harmonic transition-state theory on rev-vdW-DF2 run on BCl_ads → B_ads + Cl_ads on the (110) surface of tungsten (remark: this method missed its lab check on barriers) finished: log10 of the forward rate coefficient in s⁻¹ at 200 °C = 6.5, log10 of the forward rate coefficient in s⁻¹ at 300 °C = 7.4, log10 of the forward rate coefficient in s⁻¹ at 400 °C = 8.1, log10 of the reverse reaction rate per site in s⁻¹ at unit coverages and 300 °C = 3.4
HSE06 at r²SCAN's lattice run on wurtzite gallium nitride in P63mc, hexagonal, P–As defect pair (P_N–As_N), charge +2, C1 symmetry, local vibrational mode: the highest of 2, in a phonon gap (remark: its lab check passed, but had no case like this) finished: harmonic vibrational frequency = 464 cm^-1
harmonic transition-state theory on rev-vdW-DF2 run on surface reaction BHBr_ads → BBr_ads + H_ads on single-crystal Mo(110) (remark: this method missed its lab check on barriers) finished: log10 of the forward rate coefficient in s⁻¹ at 200 °C = 10.1, log10 of the forward rate coefficient in s⁻¹ at 300 °C = 10.6, log10 of the forward rate coefficient in s⁻¹ at 400 °C = 11.0, log10 of the reverse reaction rate per site in s⁻¹ at unit coverages and 300 °C = 9.9
r²SCAN on HSE06 geometries run on α-alumina, C-on-Al substitution (C_Al), charge +2, spin 1/2, about C1 symmetry, nucleus: O with 3 Al at 1.86 to 2.02 Å, with the most spin (remark: in a test radical the isotropic part was over 25% off the all-electron value) finished: a_iso(¹⁷O) = -87.0 MHz, A_dip(¹⁷O) (A∥ = A_iso + 2A_dip) = -105 MHz